Computed values

PET-OMat-S (machine-learned potential) run on Hf2TaNbC4 (Cmmm) finished: modulus of rigidity (Hill average) = 185.9 GPa, polycrystalline Young's modulus (Hill) = 451.5 GPa, Poisson's ratio (Hill) = 0.215, longitudinal sound velocity v_l (polycrystalline) = 6.562 km/s, isotropic aggregate V_S = 3.956 km/s, Debye characteristic temperature from elastic data = 571.0 K